initially clean Al(111) surface with F at a coverage of 14.5 × 10¹⁴ cm⁻², recoil ejection of F from the surface, single trajectory, topmost F bonded to 1 surface Al atom and given 8.851 eV of kinetic energy along the outward normal, 0.83 nm² supercell, T = 0 K / r2SCAN molecular dynamics / attractive force drawing F back to the surface after 5.89 fs: 4.45 eV/Å / attractive force drawing F back to the surface after 12.73 fs: 3.71 eV/Å / attractive force drawing F back to the surface after 19.51 fs: 2.85 eV/Å / attractive force drawing F back to the surface after 29.21 fs: 1.42 eV/Å / attractive force drawing F back to the surface after 40.44 fs: 0.67 eV/Å / attractive force drawing F back to the surface after 52.71 fs: 0.30 eV/Å
initially bare TiN(100), then modified (N replaced by 3 F: 8.4 per nm²), recoil ejection of F from the surface, kick along the outward normal to the F atom, which has 1 F-Ti bond to the surface and is outermost, 0.71 nm² cell at 0 K, one trajectory after a recoil of 7.522 eV / r2SCAN molecular dynamics (remark: the fragment may still share charge with the slab where its flight was stopped) / attractive force drawing F back to the surface after 6.35 fs: 3.33 eV/Å / attractive force drawing F back to the surface after 13.54 fs: 2.79 eV/Å / attractive force drawing F back to the surface after 20.4 fs: 2.05 eV/Å / attractive force drawing F back to the surface after 29.74 fs: 1.28 eV/Å / attractive force drawing F back to the surface after 40.13 fs: 0.57 eV/Å / attractive force drawing F back to the surface after 51.31 fs: 0.43 eV/Å